a shorted capacitor of tetragonal (P4mm) BaTiO3 (001) between Pd(001) electrodes, 17 cation planes thick, ending in TiO2, fcc Pd strained to fit the film, abrupt single-domain model, planes counted from the interface that the polarization points away from by r2SCAN+rVV10 (remark: not checked against measurements) → density of states at the Fermi level in cation plane 13 0.066 per eV per cation, density of states at the Fermi level in cation plane 14 0.0014 per eV per cation, density of states at the Fermi level in cation plane 15 0.13 per eV per cation, density of states at the Fermi level in cation plane 16 0.016 per eV per cation, density of states at the Fermi level in cation plane 17 0.20 per eV per cation
a shorted capacitor of tetragonal (P4mm) KNbO3 (001) between Ag(001) electrodes, 17 cation planes thick, ending in NbO2, fcc Ag strained to fit the film, abrupt single-domain model, polarity named as it started, planes counted from the interface that the polarization points away from by r2SCAN+rVV10 (remark: not checked against measurements; the film lost most of its polarization as it relaxed) → density of states at the Fermi level in cation plane 13 0.74 per eV per cation, density of states at the Fermi level in cation plane 14 0.0083 per eV per cation, density of states at the Fermi level in cation plane 15 0.57 per eV per cation, density of states at the Fermi level in cation plane 16 0.0076 per eV per cation, density of states at the Fermi level in cation plane 17 0.57 per eV per cation
a shorted capacitor of tetragonal (P4mm) KNbO3 (001) between NiO2-ended LaNiO3(001) electrodes, 17 cation planes thick, ending in KO, cubic perovskite LaNiO3 strained to fit the film, abrupt single-domain model, planes counted from the interface that the polarization points away from by r2SCAN+rVV10 (remark: not checked against measurements) → density of states at the Fermi level in cation plane 13 1.7e-05 per eV per cation, density of states at the Fermi level in cation plane 14 0.0042 per eV per cation, density of states at the Fermi level in cation plane 15 0.00015 per eV per cation, density of states at the Fermi level in cation plane 16 0.035 per eV per cation, density of states at the Fermi level in cation plane 17 0.0036 per eV per cation
a shorted capacitor of tetragonal (P4mm) BaTiO3 (001) between SrO-ended SrRuO3(001) electrodes, 17 cation planes thick, ending in TiO2, cubic perovskite SrRuO3 strained to fit the film, abrupt single-domain model, planes counted from the interface that the polarization points away from by r2SCAN+rVV10 (remark: not checked against measurements) → density of states at the Fermi level in cation plane 13 0.00026 per eV per cation, density of states at the Fermi level in cation plane 14 2.9e-05 per eV per cation, density of states at the Fermi level in cation plane 15 0.0038 per eV per cation, density of states at the Fermi level in cation plane 16 0.0012 per eV per cation, density of states at the Fermi level in cation plane 17 0.063 per eV per cation